Simulation summary

When the (11-20) surface of CaCd2P2 (space group P-3m1) (4.3 Å film) is calculated with DFT (PBE), the electron affinity is 3.55 eV.
When the (0001) surface of Sn (space group P63/mmc) (7.7 Å film, hydrogen-capped) is calculated with DFT (PBE), the electron affinity is 4.59 eV.